Computed values

HSE06//r²SCAN+rVV10 predicts that reconstructed hydroxylated hexagonal La2O3(0001) (OH-terminated) with 7.5 OH/nm² replaced by F (1.20 nm² cell) has a modification-induced vacuum level shift, measured against the potential deep inside the slab of 1.10 eV. HSE06//r²SCAN+rVV10 gives Si(110) with a full top-site H termination (one H per top Si atom) after adsorbing 2.4 HCl per nm² (1.25 nm² cell) (remark: a rebuilt layer, which a real surface needn't reach; r2SCAN+rVV10 missed its lab check on level shifts) a modification-induced vacuum level shift, measured against the potential deep inside the slab of 0.35 eV. RPBE//r²SCAN+rVV10 predicts that the previously adsorbate-free (10-10) face of GaN loaded with 2.0 HF per square nanometer (0.99 nm² cell) has a modification-induced vacuum level shift, measured against the potential deep inside the slab of 0.77 eV. rev-vdW-DF2//r²SCAN+rVV10 predicts that fluorinated w-ZnO(0001) (5.6 bridging F nm⁻²) after O → 2 F substitution at 3.7 O sites nm⁻² (1.08 nm² cell) (remark: the polar slab has an unscreened field) has a modification-induced vacuum level shift, measured against the potential deep inside the slab of 0.58 eV. HSE06//r²SCAN+rVV10 gives a restructured bare (001) surface of monoclinic HfO2 following uptake of 0.9 HBr per nm² (1.05 nm² cell) a modification-induced vacuum level shift, measured against the potential deep inside the slab of -0.28 eV. r²SCAN+rVV10 predicts that a rearranged form of bare β-Ga2O3(010), after replacing 0.7 O per nm² by S (1.37 nm² cell) has a modification-induced vacuum level shift, measured against the potential deep inside the slab of 0.05 eV. RPBE//r²SCAN+rVV10 predicts that fluorinated monoclinic ZrO2(001), with 7.5 bridging F per nm², after adsorbing 5.6 HF per nm² (1.07 nm² cell) (remark: a rebuilt layer, which a real surface needn't reach) has a modification-induced vacuum level shift, measured against the potential deep inside the slab of -0.03 eV. rev-vdW-DF2//r²SCAN+rVV10 gives Si0.5Ge0.5(100)-(2×1), with one H on each dimer atom, after replacing 1.6 H per nm² by Br (1.23 nm² cell) (remark: one random arrangement of the alloy; r2SCAN+rVV10 missed its lab check on level shifts) a modification-induced vacuum level shift, measured against the potential deep inside the slab of 0.33 eV. rev-vdW-DF2//r²SCAN+rVV10 predicts that a β-Si3N4(10-10) slab with 0.8 HCl adsorbed per nm² of its initially bare face (1.32 nm² cell) (remark: a rebuilt layer, which a real surface needn't reach) has a modification-induced vacuum level shift, measured against the potential deep inside the slab of -0.15 eV. HSE06//r²SCAN+rVV10 predicts that restructured amorphous SiO2 bearing OH groups, of which 0.7 per nm² have been replaced with chlorine (1.45 nm² cell) (remark: one patch of a glass that a learned potential made) has a modification-induced vacuum level shift, measured against the potential deep inside the slab of 0.11 eV. HSE06//r²SCAN+rVV10 gives 4H-SiC(0001) with 1 ML of OH atop Si, after OH-to-F exchange at 12.2 sites per nm² (0.98 nm² cell) (remark: a rebuilt layer, which a real surface needn't reach; on the hexagonally stacked one of this polytype's two terraces; r2SCAN+rVV10 missed its lab check on level shifts; the starting surface has a lower form) a modification-induced vacuum level shift, measured against the potential deep inside the slab of 2.65 eV. r²SCAN+rVV10 gives originally adsorbate-free Ge(100) with buckled dimer rows in p(2×2) order, with 18.8 O nm⁻² added by adsorption (1.28 nm² cell) (remark: a rebuilt layer, which a real surface needn't reach; this method missed its lab check on level shifts) a modification-induced vacuum level shift, measured against the potential deep inside the slab of 1.01 eV.